- Nb2GeSe (100) in Imm2, 6.9-Å-thick slab: DFT-PBE mean distance to the nearest neighbour 2.572 Å, distance between the film's outermost nuclei 5.692 Å, shortest distance between two atoms 2.465 Å
- ordered In0.5Ga0.5Te in P-6m2, P substituting for Te (next to 3 Ga), 1 out of 16: PBE+D3 (remark: doubtful: it includes the strain energy of another functional's geometry) substitution energy 0.79 eV
- hcp Ir in P63/mmc, (0001) surface, 15.6 Å film: DFT-PBE work function 5.56 eV; vs measured: Ir (fcc, Fm-3m): work function 5.27 eV
- LaS (lanthanum sulfide) in Immm: AM05 calculated band gap 0.00 eV; vs measured: LaS (Fm-3m): band gap 0 eV (a metal, no gap)
- Li2SbAsO6 in R3: DFT (r2SCAN) (remark: doubtful) hole mass (harmonic mean over directions) 3.146 m_e
- Ti3Ta2Nb3C4 in P3m1: LDA+SOC (remark: doubtful: the average over energy may be far from the value at the Fermi level itself, and can even change the other way) density of states within about 0.4 eV of the Fermi level 0.711 states/eV per atom
- cubic ZnS, In substituting for Zn, 1 out of 16: DFT-PBEsol substitution energy 1.91 eV
- CoNiB2 (cobalt nickel boride) in Amm2, (010)-oriented surface, 8.6-Å-thick slab: DFT-PBEsol surface energy 3.13 J/m2
- SnGeSi6C8 in Cm: PBE+D3 (remark: doubtful) mean electron effective mass 0.30 m_e
- FeAl2O4 spinel: DFT (r2SCAN) largest spin moment on one atom 3.229 μB
- ordered InP0.5As0.5 in P-4m2, Si substituting for As, 1 out of 8: SevenNet-0 (machine-learned potential) substitution energy 1.04 eV
- Au-Bi compound AuBi2 in Fm-3m, (111)-oriented surface, 4.1-Å-thick slab: DFT-PBEsol (remark: doubtful: it includes the strain energy of another functional's geometry) surface energy 0.46 J/m2
- PtNiGeSi in P21/m, (010) surface, 7.1 Å film: DFT (r2SCAN) (remark: doubtful: it includes the strain energy of another functional's geometry) surface energy 1.58 J/m2
- LuAlTa2O8 (lutetium aluminum tantalum oxide) in Immm: PW91 hole mass (harmonic mean over directions) 1.313 m_e
- AgNO2 in Imm2, sheet, 3 layers: r²SCAN+D3(BJ) ionization energy 6.55 eV
- Al3N2P in P3m1: DFT (LDA) density of states within about 0.4 eV of the Fermi level 0.116 states/eV per atom
- ordered Hf0.5Zr0.5SeTe in P3m1, neutral vacancy on the Hf sublattice, cell size N_atoms = 24: r²SCAN+rVV10 (remark: doubtful: the cell, or its vacuum, may be too small for this result) density of states within about 0.4 eV of the Fermi level 0.206 states/eV per atom
- Pb3Sn2S5 (lead tin sulfide) in C2/m, neutral Pb antisite on the S site (site 1 of 3), 30 atoms per supercell, pure elements as reference: AM05 (remark: doubtful: it includes the strain energy of another functional's geometry) formation energy 2.48 eV
- PbS in P63mc, (11-20) surface, 6.2 Å film: revPBE electron affinity 3.54 eV; vs measured: PbS (Fm-3m): electron affinity 4.6 eV (300 K)
- In2AlP2Sb in P3m1, Sn substituting for In (site 3 of 4), 1 out of 12: PBE+D3(BJ) (remark: doubtful) net spin moment of the cell 0.075 μB, largest spin moment on one atom 0.009 μB
- Pb4Hf2TiSnO12 in I4mm: LAK formation energy -2.59 eV/atom
- Al2AsBi in P3m1: DFT-PBE formation energy -0.13 eV/atom
- CdHgZn2S4 in P3m1: DFT-PBEsol lattice constant a 3.939 Å, lattice constant c 13.12 Å
- Sb2SeTe2 in R3m, two-dimensional structure, 2-layer slab: vdW-DF-C09 (remark: doubtful) electron affinity 5.21 eV
- Cu2O (copper oxide) in Pn-3m, neutral interstitial F atom, supercell size: 24 atoms, chemical potential limit: O-rich: PBE+D3(BJ) (remark: doubtful: it includes the strain energy of another functional's geometry) formation energy -1.69 eV
- hexagonal VSi2 (0001), 8.5-Å-thick slab: RPBE work function 3.86 eV; vs measured: VSi2 (P6222): work function 3.2 eV (298 K)
- Ni2Cu3Ag in Amm2: DFT-PBEsol (remark: doubtful) density of states within about 0.4 eV of the Fermi level 0.747 states/eV per atom
- CuAu-ordered GaAs0.5P0.5 in P-4m2: DFT-PBE highest zone-centre vibration of the computed cell 331.8 cm⁻¹, energy of mixing from GaP and GaAs in the F-43m structure 9.408 meV/atom
- TaReSi4 in C2/m: DFT-PBE lowest optical phonon at the zone centre (negative if imaginary) 127.3 cm⁻¹
- chalcopyrite AgGaS2 in I-42d, (110) surface, 8.0 Å film: DFT-PBEsol electron affinity 4.21 eV
- Ga3AlO6 in R3, In substituting for Al, 1 in 4: DFT-PBEsol (remark: doubtful: it includes the strain energy of another functional's geometry) substitution energy 4.41 eV
- LiPS3 (110) in C2/m, 22.5-Å-thick slab: vdW-DF2 ionization energy 6.41 eV